Computed values

| Crystal | Case | Theory | Remark | Calculated bandgap (E_g) of the slab model before recoil momentum is imparted [eV] |
|---|---|---|---|---|
| clean NiO(100) | recoil ejection of Ni from the surface, kick along the outward normal to the Ni atom, which has 5 Ni-O bonds to the surface and lies 0.01 Å below the highest atom, 1.38 nm² cell at 0 K | r²SCAN | on a coarse k-mesh that may miss the band edges | 1.68 |
| β-Si3N4(0001) with 6.0 NH2 and 6.0 NH per nm², then modified (NH2 replaced by Br: 0.7 per nm²) | recoil ejection of SiBr from the surface, kick along the outward normal to the group SiBr as a whole, which has 3 Si-N bonds to the surface and whose Si lies 2.30 Å below the highest atom, 1.50 nm² cell at 0 K | r²SCAN | on a coarse k-mesh that may miss the band edges | 4.20 |
| AlN(101̄0) terminated by one OH per surface Al atom and one H per surface N atom | recoil ejection of H from the surface, kick along the outward normal to the H atom, which has 1 H-O bond to the surface and is outermost, 0.93 nm² cell at 0 K | r²SCAN | on a coarse k-mesh that may miss the band edges | 5.14 |